We ran r²SCAN+rVV10 on WSe₂ (P6₃/mmc, hexagonal) (2H, (101̄0)[1̄21̄0] shear, all other stress components relaxed) and found that its τ_true at shear strain γ = 1.4% is 1.12 GPa, its τ_true at shear strain γ = 3.5% is 2.76 GPa, its τ_true at shear strain γ = 7% is 5.31 GPa, its τ_true at shear strain γ = 10.5% is 7.49 GPa, its τ_true at shear strain γ = 14% is 9.09 GPa and its τ_true at shear strain γ = 17.5% is 10.0 GPa.

We ran RPBE on GaP (F4̄3m, cubic) (shear plane (111), shear direction [11̄0], remaining stresses zero) and found that its τ_true at shear strain γ = 1.4% is 0.58 GPa, its τ_true at shear strain γ = 3.5% is 1.45 GPa, its τ_true at shear strain γ = 7% is 2.85 GPa, its τ_true at shear strain γ = 10.5% is 4.16 GPa, its τ_true at shear strain γ = 14% is 5.33 GPa and its τ_true at shear strain γ = 17.5% is 6.34 GPa.